Calculated properties

We ran DFT-r2SCAN on the fcc Rh Σ11 (113)[1-10] symmetric tilt GB with Ag at the boundary (taking the place of rhodium atoms, 8.35 solute atoms per square nanometre) and found that its smallest distance between two Ag atoms is 2.69 Å, its shortest Ag-Rh contact is 2.72 Å, its Bader charge of the Ag solute is 0.07 e and its solute-induced expansion normal to the boundary (relative to the clean boundary) is 0.16 Å.
We ran DFT-r2SCAN on an O atom (bonded to 1 In and 2 Ga; 3.82 Å from the defect) at an O vacancy holding one H (charge -1; as H on metal; the missing O was bonded to 1 In, 1 Ga and 1 Zn; nearest metals Zn at 1.7 Å, Ga at 1.9 Å, In at 2.6 Å, Ga at 3.0 Å and Ga at 3.4 Å) in amorphous In-Ga-Zn-O (In:Ga:Zn = 1:2:1) (remark: not checked against measurements; a learned potential made the glass; it may ionize in a larger cell; metals trap two of the electrons, and in HSE06 such forms are almost never as stable as charge +1; without the cell's charged background, about 0.2 eV higher per unit of positive charge; with the core hole its sign may differ) and found that its initial-state O 1s core-level shift (CLS) from the mean O binding energy in the defect-free film is 0.12 eV and its O 1s binding energy shift in the initial-state approximation, relative to the same atom without the defect is 0.24 eV.
When an unsaturated bond on a Si atom bonded to three O atoms, close to the interface of SiO2 on Si(110) (4.3 Å into the amorphous SiO2 from interface 2, total charge 0, reaction: Si-H + HF → Si-F + H2) is calculated with r²SCAN + transition-state theory with a kT/h prefactor (remark: one path at one site in one model; the reactants have a lower arrangement; not checked against measurements), the log₁₀ of the forward reaction rate (s⁻¹) including zero-point energy at 125 °C is -1.2 and the log₁₀ of the forward reaction rate (s⁻¹) including zero-point energy at 400 °C is 4.8.
When an oxygen atom occupying a nitrogen lattice site paired with a nitrogen vacancy defect (O_{N}–Vac_{N}) in beta-silicon nitride in P6_3/m (at N sites with 3 Si neighbors (average 1.73 Å) and 3 Si neighbors (average 1.74 Å), spin moment 0 μB in the 0 charge state and 1 μB in the -1 charge state, with the -1 charge state in a metastable structure) is calculated with DFT-HSE06, the (0/1-) charge transition level above the VBM is 4.52 eV and the (0/1-) charge transition level below the CBM is 1.25 eV.
We ran RPBE on CoFe in Pm-3m (in shear on (110) along [1-11], other stresses relaxed) and found that its shear component of the Cauchy stress at an imposed shear strain of 1.4% is 0.93 GPa, its shear component of the Cauchy stress at an imposed shear strain of 3.5% is 2.37 GPa, its shear component of the Cauchy stress at an imposed shear strain of 7% is 4.59 GPa, its shear component of the Cauchy stress at an imposed shear strain of 10.5% is 6.48 GPa, its shear component of the Cauchy stress at an imposed shear strain of 14% is 7.87 GPa and its shear component of the Cauchy stress at an imposed shear strain of 17.5% is 8.47 GPa.
We ran DFT-HSE06 on Ce on Al's site in GaAl7N8 in Cm (an ordered alloy, on the 4b site with 4 N neighbours at a mean 1.89 Å) (remark: not checked against measurements) and found that its full width at half maximum of the emission band at 300 K for electron capture at charge +1 is 0.62 eV.
When the etch step *Ga + *AsH2 + HCl(g) → *Ga-Cl + AsH3(g) (HCl turning AsH2 into AsH3, with its Cl going to Ga; once the site has reacted with 2 HCl) on bare In0.5Ga0.5As(110) slab (simulation cell of 1.46 nm²) is calculated with r²SCAN+rVV10 (remark: not checked against measurements; a better way to the gas may need less; includes a rearrangement after desorption; the alloy is an ordered stand-in), the desorption energy E_des of the volatile product is -0.39 eV.
When a hafnium atom occupying an aluminum lattice site paired with a nitrogen vacancy defect (Hf_{Al}–Vac_{N}) in 2H-aluminum nitride (M_tot = 2 μ_B at q = 0, M_tot = 1 μ_B at q = -1) is calculated with DD-r²SCAN (remark: such barriers missed their lab check, and real ones can be far lower), the non-radiative electron-capture barrier by Marcus theory, starting from charge state 0 is 0.39 eV.